First-principles data

YSi2TaO8 [I-4m2]
functional: LDA
CBM effective mass: 1.85 m₀